formula; symmetry; method; bulk modulus [GPa]
tetragonal Tc2 V3; I4/mmm; DFT-r2SCAN; 257
orthorhombic Co3 Ga13 Rb2; Amm2; r²SCAN+rVV10; 59
rhombohedral Pd3 S8; R-3; r²SCAN+rVV10; 81
rhombohedral Na1 Nb1 Te2; R3m; r²SCAN+rVV10; 52
orthorhombic Ni2 Zn3 Zr1; Imm2; DFT-r2SCAN; 147
cubic As1 Pa1; Fm-3m; DFT-r2SCAN; 123
triclinic Ca1 F2 La1 O4 Ta1; P-1; DFT-r2SCAN; 109
tetragonal Ca1 Fe4 Pt2; P42/mnm; DFT-r2SCAN; 126